the TaNi2Al3 (110) surface (space group P4/mmm) (6.1 Å thick film) was studied in HSE06 (remark: doubtful: it includes the strain energy of another functional's geometry), where its surface energy equals 2.0 J/m².
Within r²SCAN+rVV10, the CrPd8 (110) surface (space group I4/mmm) (11.6 Å thick film) (remark: not the ground state) is found to have a density of states within about 0.2 eV of the Fermi level of 1.406 states/eV per atom, a spin polarisation near the Fermi level of 37.86 % and a largest spin moment on one atom of 3.217 μB.
Within PBEsol, the Hf3TaMn4 (110) surface (space group P4/mmm) (6.6 Å thick film) is found to have a work function of 4.5 eV.
Within r²SCAN+D3(BJ), WPt2 (space group Immm) is found to have a density of states within about 0.4 eV of the Fermi level of 0.489 states/eV per atom.
A (100) surface slab of CuZn2Al (about 9 Å thick, orientation given in the ordered crystal's axes, with indium in place of the outermost aluminum) was studied in HSE06, where its work function equals 4.2 eV.
Mg2AlGa3O8 (space group R-3m) was studied in SevenNet-l3i5 (machine-learned potential), where its formation energy equals -2.3 eV per atom.
Within r2SCAN, a Br dopant on a S site (Br_S) in WSTe (space group F-43m) (substituted fraction x = 1/16) (remark: doubtful: the cells may differ in a second way, such as a distortion that only some of them made, so their differences needn't come from the stated change) is found to have a substitution energy of 0.9 eV.
Pd3Au (space group I4/mmm) was studied in r²SCAN+SOC, where its density of states within about 0.2 eV of the Fermi level equals 1.467 states/eV per atom and its mean Fermi velocity equals 2.385 10⁵ m/s.
Bi substituting for Ga in TlSe-type InGaTe2 (space group I4/mcm) (1 in 8) was studied in PBEsol, where its calculated gap between filled and empty levels equals 0.000 eV.
Within optB88-vdW, the La2Rh2Zn (001) surface (space group C2/c) (11.5 Å thick film) is found to have a density of states within about 0.2 eV of the Fermi level of 0.658 states/eV per atom.
Within LDA, MgAgF4 (space group P21/c) is found to have a density of states within about 0.4 eV of the Fermi level of 0.349 states/eV per atom.
the NbWMo4 (100) surface (space group Cmm2) (4.7 Å thick film) was studied in r2SCAN, where its mean distance to the nearest neighbour equals 2.509 Å, its distance between the film's outermost nuclei equals 3.225 Å and its shortest distance between two atoms equals 2.399 Å.